The (110) surface of TiRuRhZn (P4mm) (8.6 Å film) was studied in r²SCAN, where its work function equals 4.6 eV.
Within r²SCAN, the (100) surface of Pt7AlGe2 (I4/mmm) (7.9 Å film) is found to have a work function of 5.2 eV.
The (110) facet of CdCoMnSi (No. 99) (3.9 Å thick) was studied in LDA, where its work function equals 4.8 eV.
The (10-10) facet of Au5Ba (No. 191) (8.0 Å thick) was studied in HISS, where its work function equals 4.2 eV.
The (100) facet of AsSc5Se4 (No. 71) (3.8 Å thick) was studied in r²SCAN (remark: doubtful: the cell's symmetry or starting geometry may have kept it from a lower structure), where its work function equals 3.2 eV.
Within optB88-vdW, the (11-20) facet of Mg4PtSi2 (No. 166) (6.6 Å thick) is found to have a work function of 3.7 eV.
Within HSE03, the (100) surface of WCoPt2 (I4/mmm) (5.7 Å film) is found to have a work function of 5.2 eV.
Within HSE, the (100) facet of AgAuGe2La (No. 119) (4.4 Å thick) is found to have a work function of 3.9 eV.
The (110) surface of LaYAgCu (F-43m) (10.2 Å film) was studied in HSE, where its work function equals 3.0 eV.
Within r2SCAN+rVV10, the (110) facet of Cu4Ni (No. 87) (11.9 Å thick) is found to have a work function of 4.5 eV.
The (0001) facet of Al3Ir (No. 194) (7.7 Å thick) was studied in LDA, where its work function equals 3.7 eV.
A Bi dopant on a Te site (Bi(Te)) (next to 2 Hf and 1 Zr) in a sheet of ordered Hf0.5Zr0.5STe (with 25% bismuth) was studied in GGA-PBEsol, where its work function equals 5.0 eV.